First-principles data

With r2SCAN+rVV10, we obtain for a parallel bilayer of H-MoTe2 with its upper layer shifted 5/12 of the cell's long diagonal from AbA AbA stacking (under a vertical pressure of 0.5 GPa, sites lettered from the bottom, anions in capitals, AbA BcB is at 1/3) (remark: not checked against measurements) an energy (enthalpy) relative to AbA BcB stacking of 13.01 meV per unit cell, an interlayer spacing between the facing atomic planes of 3.557 Å and an electrostatic potential step (vacuum above minus below) of -38.9 mV.